w-AlN, complex formed by magnesium replacing aluminum and silicon replacing aluminum, charge 0, atom: Mg with 4 N at 2.01 to 2.07 Å, part of the defect / r2SCAN / ground-state Bader charge of Mg 1.61 e
interstitially incorporated Mg in amorphous Ru70Ta30, relaxation started from the biggest holes in the network, averaged over sites / r2SCAN (remark: a learned potential made the glass) / Bader charge of Mg at the saddle point of the lowest-barrier hop 1.55 e / V_B(Mg) at the TS of the lowest-E_a hop 5.0 Å³ / magnetic moment of Mg at the saddle point of the lowest-barrier hop 0 Bohr magnetons / minimum Mg–neighbour separation at the saddle point of the most facile hop 2.45 Å